Task: estimate the r2SCAN meta-GGA result for MgZn17In (space group R3m).
Answer: ρλ product along the least favorable axis 12.4 ×10⁻¹⁶ Ω m²

Q: What does r2SCAN meta-GGA give for tetragonal AuRh2Y5 (space group I4/mcm)?
A: The ρλ product along the least favorable axis is 34.4 ×10⁻¹⁶ Ω m² and the transport spin polarisation is -1 %.

Q: What does r2SCAN meta-GGA give for orthorhombic Al8Cu3La3 (space group Immm)?
A: The ρλ product along the least favorable axis is 42.4 ×10⁻¹⁶ Ω m².

Task: estimate the r2SCAN meta-GGA result for tetragonal GeInRh2Sr (space group P4/nmm).
Answer: ρλ product along the least favorable axis 20.7 ×10⁻¹⁶ Ω m²

Task: estimate the r2SCAN meta-GGA result for orthorhombic GeIrTi (space group Ima2).
Answer: ρλ product along the least favorable axis 49.7 ×10⁻¹⁶ Ω m² and transport spin polarisation -15 %

Q: What does r2SCAN meta-GGA give for orthorhombic BiInPd2 (space group Pbcm)?
A: The ρλ product along the least favorable axis is 18.1 ×10⁻¹⁶ Ω m².

Task: estimate the r2SCAN meta-GGA result for monoclinic Ag6Au5Zn (space group C2/m).
Answer: ρλ product along the least favorable axis 12.0 ×10⁻¹⁶ Ω m²

Q: What does r2SCAN meta-GGA give for V4AuZnC2 (space group P-6m2)?
A: The ρλ product along the least favorable axis is 23.2 ×10⁻¹⁶ Ω m².

Task: estimate the r2SCAN meta-GGA result for tetragonal InNi5Zn4 (space group P4/mmm).
Answer: ρλ product along the least favorable axis 13.1 ×10⁻¹⁶ Ω m²

Q: What does r2SCAN meta-GGA give for tetragonal AgGa2Ir2 (space group P4/mbm)?
A: The ρλ product along the least favorable axis is 16.1 ×10⁻¹⁶ Ω m².

Task: estimate the r2SCAN meta-GGA result for rhombohedral Ca3LaZn8 (space group R3m).
Answer: ρλ product along the least favorable axis 19.2 ×10⁻¹⁶ Ω m²

Task: estimate the r2SCAN+rVV10 result for tetragonal AgPdSb2Sr (space group I-4m2).
Answer: ρλ product along the least favorable axis 23.7 ×10⁻¹⁶ Ω m²